HSE06 ΔSCF on r2SCAN+rVV10 geometries run on bare monoclinic-phase HfO2 (-111) substrate, surface Hf atom (bonded to 6 O, and to C of the adsorbate; 1.4 Å below the adsorbate-free surface's top heavy atom) beside intact adsorbed Ru(EtCp)2, coverage 0.76 × 10¹⁴ cm⁻² (remark: its lab check passed, but had no case like this; less sure for a transition metal in a compound) finished: Hf 4f7/2 binding energy shift relative to the substrate peak = 0.11 eV
r2SCAN + Boltzmann transport with a constant mean free path run on Al6Ru in Cmcm, structure optimized with r2SCAN, axes chosen so that c > a > b (remark: not checked against measurements) finished: orbital magnetoresistance with the field perpendicular to the current (three-axis average, field × mean free path = 100 T nm) = 3.7 %, orbital magnetoresistance with the field perpendicular to the current (three-axis average, field × mean free path = 1000 T nm) = 110 %, orbital magnetoresistance with field parallel to current (average of three axes, B times mean free path = 100 T nm) = 1.9 %, orbital magnetoresistance with field parallel to current (average of three axes, B times mean free path = 1000 T nm) = 22 %
r2SCAN+rVV10 run on α-cristobalite SiO2(101) with 4.9 × 10^14 cm⁻² single silanols, after adsorbing 4.9 × 10^14 cm⁻² HCl, A = 1.63 nm² per surface cell (remark: from a provisional projection) finished: ⟨ICOHP⟩ of H–Cl bonds, added H bound to 1 Cl = -6.91 eV, avg. H-Cl bond order from ICOBI, added H on 1 Cl = 0.76
r2SCAN run on amorphous indium gallium oxide with an atomic In:Ga ratio of 1:1, O atom (bonded to 1 In and 3 Ga at 1.90 to 2.26 Å), undefected host, quenched structure no. 1 (remark: such values missed their lab check; a learned potential made the glass) finished: ¹⁷O quadrupole coupling C_Q (eQV_zz/h) = -3.55 MHz, asymmetry ηQ of the quadrupole coupling tensor = 0.59
r2SCAN run on melt-quenched amorphous InGaZnO4 (quench rate 3 K/ps), O atom (bonded to 1 In, 1 Ga and 1 Zn; to 1 In, 1 Ga and 2 Zn without the defect; 2.71 Å from the defect) at an O vacancy (charge +2; the missing O was bonded to 1 In, 2 Ga and 1 Zn; nearest metals In at 2.2 Å, Zn at 2.4 Å, Ga at 2.5 Å, Ga at 2.8 Å and In at 3.1 Å) (remark: such values missed their lab check; a learned potential made the glass) finished: ¹⁷O quadrupole coupling C_Q (eQV_zz/h) = 4.43 MHz, asymmetry ηQ of the quadrupole coupling tensor = 0.81
rev-vdW-DF2//r2SCAN+rVV10 run on clean (0001) facet of Ru, tricarbonyl(trimethylenemethane)ruthenium adsorbed on a full inhibitor layer of butylphosphonic acid (bound by BuPO3H2 → PC4H10O3* + ½ H2; 5.7 per nm²), slab cell with a surface area of 1.57 nm² (remark: not checked against measurements; the reference layer relaxed to a lower form) finished: molecular adsorption energy (negative if bound) = -0.33 eV
RPBE run on interfacial Cl in the coincidence cell of Cu(111) on Ta-terminated trigonal Ta2N(0001), area per solute 0.72 nm², supercell with 13:9 surface cells, rotation angle 13.9°, in-plane strains in Ta2N of -1.2% and -1.2% (remark: the same calculation in r2SCAN missed its lab check; an idealized interface, with no sites tried inside the Ta2N; the conductor would break within itself first) finished: Rice-Wang strengthening energy per solute atom (positive = strengthening, negative = embrittling), solute remaining on the Cu surface = -3.12 eV
r2SCAN+rVV10 run on O3 adsorbed on bare Cu(111), coverage 1.14 per nm², intact (remark: at best metastable, as a reacted form is lower in r2SCAN+rVV10) finished: shortest interfacial O-Cu bond, adsorbate O to substrate Cu = 1.94 Å, maximum adsorption-induced O–O bond length change = 0.176 Å
r2SCAN ΔSCF run on 4H-CSi, F–F defect pair (F_i–F_C), 4H polytype, charge 0, on the C site with 4 Si at 1.89 Å, atom: C with 4 Si at 1.86 to 1.90 Å, 3.3 Å from the defect (remark: such values missed their lab check) finished: C 1s BE shift referenced to the same crystallographic site in the pristine host = 0.35 eV, C 1s XPS chemical shift vs. the mean of all carbon sites in the defect-free crystal = 0.32 eV, initial-state component of the carbon 1s XPS chemical shift, referenced to the same crystallographic site in the defect-free host = 0.46 eV, ΔEB(C 1s) due to final-state effects (vs. the same site in the pristine host) = -0.11 eV
ωB97M-V without VV10//ωB97X-D3(BJ) run on gaseous ZnEt2(AsH3), name: (arsine)diethylzinc (remark: not checked against measurements) finished: electronic contribution to the mean static polarizability = 16.9 Å³
ωB97M-V//ωB97X-D3(BJ) run on the gas-phase dissociative electron attachment e⁻ + C2HF5 → CF3 + CHF2⁻, parent molecule: pentafluoroethane (remark: not checked against measurements) finished: thermodynamic energy threshold E_thr at 0 K = 3.38 eV
r2SCAN-D4//PBE0-D3(BJ) run on gas-phase reaction Mg(CF3)2 → Mg(CF3) + CF3 (remark: not checked against measurements) finished: reaction enthalpy for bond cleavage at 298 K = 236.2 kJ mol⁻¹
binary-encounter-Bethe (BEB) theory on Hartree-Fock orbitals with an ωB97M-V threshold run on gaseous TiH2Cl, name: chlorodihydridotitanium (remark: not checked against measurements; Hartree-Fock's electronic state may differ from DFT's) finished: electron collisional ionisation rate coefficient in a Maxwellian plasma with kT_e = 2 eV = 3.1e-16 m³/s, electron collisional ionisation rate coefficient in a Maxwellian plasma with kT_e = 3 eV = 2.3e-15 m³/s, electron collisional ionisation rate coefficient in a Maxwellian plasma with kT_e = 5 eV = 1.4e-14 m³/s, electron collisional ionisation rate coefficient in a Maxwellian plasma with kT_e = 10 eV = 6.4e-14 m³/s
ωB97M-V/SMD//B3LYP-D4 run on hydrolytic Si–O cleavage facilitated by aqueous F⁻ in a Si(OSiH3)F2-OSiH3 cluster representing SiO2, explicit solvation by 3 further H2O, 1 mol dm⁻³ etchant, by an associative mechanism (remark: this method missed its lab check) finished: ΔGRC relative to isolated reactants (T = 25 °C) = 14.7 kJ mol⁻¹, relative Gibbs energy of TS1 (Si-O formation, 25 °C, separated reactants taken as zero) = 41.3 kJ mol⁻¹, G_rel of the 1st intermediate (adduct, T = 25 °C, referenced to separated reactants) = 4.1 kJ mol⁻¹, ΔG‡(TS2, H transfer) measured from the separated reactants at 25 °C = 20.8 kJ mol⁻¹, Gibbs free energy of the second intermediate (adduct) relative to the separated reactants at 25 °C = 8.2 kJ mol⁻¹, Gibbs energy ΔG at 25 °C of transition state 3 (silicon–oxygen bond cleavage accompanied by hydrogen transfer) referenced to infinitely separated reactants = 40.6 kJ mol⁻¹
r2SCAN-D4//ωB97X-D3(BJ) run on formation of the ClO2⁺/F⁻ ion pair in electron collisions with free ClO2F molecules (remark: not checked against measurements) finished: thermodynamic energy threshold E_thr at 0 K = 9.53 eV
r2SCAN+rVV10 run on Ta (single atom) / free-standing pristine 1L 1T-SnS2, activated state for permeation through the membrane (remark: the spin state depends on the k-mesh) finished: Hirshfeld spin population of Ta, N↑ − N↓ = 0.05 μB, net spin magnetization = 1 μB